Q: What does r2SCAN+D4+SOC give for a neutral Ga vacancy in AgGa2Al5 (space group C2/m) (32-atom cell, from the pure elements) (remark: doubtful: it includes the strain energy of another functional's geometry)?
A: The E_f is 0.62 eV.

Q: What does PBEsol give for Ga substituting for In in Sc3Ni8In (space group R3m) (1 in 4)?
A: The average DOS within approximately ±0.4 eV of the Fermi level is 0.826 states/eV per atom.

Task: estimate the PBEsol result for B substituting for Ge in Ge3P4 (space group P-43m) (site fraction 1/24).
Answer: calculated gap between the highest occupied and lowest unoccupied levels 0.000 eV

Q: What does r2SCAN give for Sb substituting for Te in KAuTe2 (space group P4/mbm) (site fraction 1/16)?
A: The M_tot per cell is 0.999 μB and the maximum site-projected spin moment is 0.299 μB.

Q: What does PBEsol give for the (001) surface of ZnGeO3 (space group Pnma) (5.0 Å film)?
A: The ionization potential (IP) is 6.70 eV.

Task: estimate the r2SCAN result for Ba4ZrTaRu2O12 (space group R-3m).
Answer: cell volume per atom 14.3 Å³ per atom

Q: What does OFR2 give for Pb substituting for Ir in Mo3Ir (space group Pm-3n) (25% Pb-doped)?
A: The average DOS within approximately ±0.4 eV of the Fermi level is 0.911 states/eV per atom.

Q: What does r2SCAN give for As substituting for Te (site 1 of 6) in scandium(III) telluride (space group P-1) (site fraction 1/24)?
A: The cell length a is 7.114 angstrom, the unit cell dimension b is 7.147 angstrom, the c-axis length is 13.82 angstrom, the ⟨d⟩ from the doped site to its 4 NNs is 2.669 angstrom and the ΔV_atom/V_atom is -1.389 %.

Task: estimate the DSH result for Br substituting for I (site 3 of 3) in niobium oxytriiodide (space group C2) (16.7% Br-doped).
Answer: calculated largest eigenvalue gap in the neighborhood of the Fermi level 1.942 eV and calculated gap between the highest occupied and lowest unoccupied levels 1.942 eV

Task: estimate the r2SCAN result for the IrPtTe6 (10-10) surface (space group R-3) (film thickness 9.4 Å).
Answer: average nearest-neighbor distance 2.610 angstrom, slab thickness d between the centres of the outermost atoms 9.267 angstrom and smallest interatomic separation 2.472 angstrom

Task: estimate the r2SCAN result for Te substituting for As in Cs2GeAs2 (space group Ibam) (site fraction 1/12).
Answer: M_tot per cell 1 μB and maximum site-projected spin moment 0.114 μB

Q: What does r2SCAN give for a neutral Pt vacancy in Ti2Pt3Pd3 (space group P63/mmc) (supercell size: 48 atoms, reference: pure elements)?
A: The E_f is 2.55 eV.

Task: estimate the PBEsol result for a neutral Nb vacancy (site 3 of 5) in Nb14VPt (space group P4/mmm) (32-atom supercell).
Answer: average DOS within approximately ±0.4 eV of the Fermi level 0.991 states/eV per atom

Task: estimate the HSE06 result for the (11-20) surface of Y2SnC (space group P63/mmc) (7.2 Å film).
Answer: E_vac − EF 2.03 eV

Task: estimate the LDA result for P substituting for O (site 1 of 3) in Ga2Al3O8 (space group C2/m) (site fraction 1/16).
Answer: average DOS within approximately ±0.4 eV of the Fermi level 0.102 states/eV per atom

Task: estimate the vdW-DF result for the RuRh2Co (11-20) surface (space group R-3m) (film thickness 7.9 Å).
Answer: total magnetic moment per atom 0.44 μ_B/atom

Task: estimate the r2SCAN result for Mg4La2PtCu (space group Amm2).
Answer: average DOS within approximately ±0.4 eV of the Fermi level 0.547 states/eV per atom

Task: estimate the SevenNet-0 (machine-learned potential) result for Zr5NbC5 (space group C2/m).
Answer: min. optical phonon freq. at Γ (imag. as negative) -111.7 cm^-1

Task: estimate the PBEsol result for neutral Sr on the Ta site in SrTaIr (space group P4/nmm) (supercell size: 24 atoms, reference: pure elements).
Answer: E_f 1.94 eV

Q: What does LDA give for ordered Zr0.375Ti0.625Si (space group Pm) (remark: doubtful: it includes the strain energy of another functional's geometry)?
A: The ΔEf is -0.88 eV/atom.

Q: What does LDA give for the ZrCrB (001) surface (space group P4/nmm) (film thickness 13.4 Å)?
A: The E_vac − EF is 3.85 eV.

Task: estimate the mBEEF result for Ti3Pd3Si2Ge (space group P-6).
Answer: average DOS within approximately ±0.4 eV of the Fermi level 0.571 states/eV per atom and alloy formation enthalpy from the P-62m parent compounds TiPdGe and TiPdSi -4.316 meV/atom

Task: estimate the PBEsol+DMFT result for a neutral O interstitial in YCuF6 (space group R-3) (32-atom supercell).
Answer: largest screened d-shell local moment in the paramagnetic phase 1.798 μB and largest equal-time local magnetic moment of any d shell 1.845 μB

Q: What does r2SCAN give for a neutral H interstitial in Ti6NbMoC4 (space group R3m) (supercell size: 24 atoms, reference: pure elements)?
A: The E_f is -0.84 eV.